Calculated properties

crystal & space group & functional & result \\
\hline
HfZrCTe & #164 & r²SCAN & first-neighbor distance r(Hf–C) 2.34 Å; first-neighbor distance r(Zr–C) 2.36 Å; first-neighbor distance r(Hf–Te) 2.94 Å \\
ScSn2 & #63 & r²SCAN & nearest-neighbour spacing d(Sn–Sn) 2.94 Å; first-neighbor distance r(Sc–Sn) 3.04 Å \\
LaCu2In5 & #71 & r²SCAN & first-neighbor distance r(Cu–In) 2.58 Å; first-neighbor distance r(La–Cu) 3.46 Å \\
V2RuRh & #38 & r²SCAN & first-neighbor distance r(V–Rh) 2.52 Å; first-neighbor distance r(V–Ru) 2.52 Å; nearest-neighbour spacing d(V–V) 2.55 Å \\